Crystal	System	Method	Remark	Log10 of the net rate per site in s⁻¹, ignoring competing reactions (150 °C)	Log10 of the net rate per site in s⁻¹, ignoring competing reactions (250 °C)	Log10 of the net rate per site in s⁻¹, ignoring competing reactions (350 °C)
non-crystalline SiO$_2$ with 4.1 surface OH groups per square nanometer	reaction O-[C4H12NSi]* + Hf(OiPr)4 → O-Hf(OiPr)3* + [C4H12NSi]OiPr (Hf(OiPr)4 = tetraisopropoxohafnium) at a full inhibitor layer of bis(dimethylamino)dimethylsilane (bound by SiMe2(NMe2)2 + H* → SiC4H12N* + C2H7N; 2.1 per nm²), less one molecule per cell,, surface cell area 1.45 nm², p = 10 Pa	transition-state theory on HSE06-D3(BJ)//r2SCAN+rVV10	not checked against measurements; an unconfirmed saddle; crowded by its periodic images; one patch of a glass that a learned potential made; the reference layer relaxed to a lower form; the slab has a lower form; with estimated vibrations	-12.1	-10.7	-9.7
amorphous Si3N4 with 4.3 NH2 and 4.3 NH per nm²	reaction RuO4 → RuO4* (in which the surface's Si-N bond parts) at a full inhibitor layer of hexafluoroacetylacetone (enol) (bound by Hhfac + NH2* → C5HO2F6* + NH3; 1.7 per nm²), 1.16 nm² cell, gas at 10 Pa	transition-state theory on rev-vdW-DF2//r2SCAN+rVV10	not checked against measurements; a structure isn't fully relaxed; from a constrained structure, not a true saddle; its edge-sharing tetrahedra may be unusually reactive; one patch of a glass that a learned potential made; the final products' energy is unknown; the slab has a lower form; with estimated vibrations	-32.5	-26.1	-21.7
pristine Ru(0001)	reaction [C4H9S]* + AlMe2(OiPr) → Me* + [C4H9S]AlMe(OiPr)* (AlMe2(OiPr) = isopropoxodimethylaluminium) at a full inhibitor layer of butanethiol (bound by BuSH → C4H9S* + ½ H2; 5.7 per nm²), less one molecule per cell,, surface cell area 1.57 nm², p = 10 Pa	transition-state theory on rev-vdW-DF2//r2SCAN+rVV10	not checked against measurements; from a constrained structure, not a true saddle; the product can fall back, so it assumes a further step that takes 1 s; the separated products may be too high; the top may be a constrained point on the way into the layer; with estimated vibrations	-4.0	-6.2	-7.7
non-crystalline Al$_2$O$_3$ with 7.2 surface OH groups per square nanometer	reaction [C6H6N]* + Ru(tmm)(CO)3 → [C6H6N]Ru(tmm)(CO)2* + CO (Ru(tmm)(CO)3 = tricarbonyl(trimethylenemethane)ruthenium) at a full inhibitor layer of aniline (bound by aniline + OH* → C6H6N* + H2O; 4.5 per nm²), surface cell area 1.11 nm², p = 10 Pa	transition-state theory on r2SCAN+rVV10	not checked against measurements; from a constrained structure, not a true saddle; one patch of a glass that a learned potential made; the final products' energy is unknown; the slab has a lower form; with estimated vibrations	-81.4	-66.2	-55.8